Computed values

We ran PBEsol on a (111)-oriented surface of bcc In (film 15.1 angstroms in thickness) (remark: doubtful: the k-mesh, or the interpolation on it, may be too coarse) and found that its mean distance to the nearest neighbour is 3.113 Å, its distance between the film's outermost nuclei is 13.03 Å and its shortest distance between two atoms is 3.048 Å.
We ran PBE on the (010) surface of ZrTa2C3 (Immm) (6.8 Å film) and found that its mean distance to the nearest neighbour is 2.197 Å, its distance between the film's outermost nuclei is 4.682 Å and its shortest distance between two atoms is 2.099 Å.
When an isolated sheet of tetragonal LiO4I (I4_1/a) (1L) is calculated with PBE+D3(BJ), the mean distance to the nearest neighbour is 1.833 Å, the height between the outermost atoms is 2.020 Å and the lattice constant a is 4.558 Å.
We ran PBEsol on the (001) surface of CaBi2 (Cmcm) (4.5 Å film) and found that its mean distance to the nearest neighbour is 3.064 Å, its distance between the film's outermost nuclei is 2.550 Å and its shortest distance between two atoms is 2.959 Å.
When the (110) surface of PdAu (Pm-3m) (9.1 Å film) is calculated with PBE, the mean distance to the nearest neighbour is 2.775 Å, the distance between the film's outermost nuclei is 6.858 Å and the shortest distance between two atoms is 2.766 Å.
When a (010)-oriented surface of monoclinic Ge2Sc2Se2Te3 (Cm) (film 5.7 angstroms in thickness) is calculated with PBEsol, the mean distance to the nearest neighbour is 2.658 Å, the distance between the film's outermost nuclei is 3.633 Å and the shortest distance between two atoms is 2.531 Å.
We ran PBE on a (001) film of Pd (about 10 Å thick, with Co for the outermost Pd) and found that its mean distance to the nearest neighbour is 2.592 Å, its height between the outermost atoms is 7.286 Å and its distance from a replaced site to the nearest atom of the rest of the film is 2.542 Å.
We ran PBEsol on a (001) film of NiSi (about 11 Å thick, with Pd for the outermost Ni) and found that its mean distance to the nearest neighbour is 2.276 Å, its height between the outermost atoms is 10.04 Å and its distance from a replaced site to the nearest atom of the rest of the film is 2.404 Å.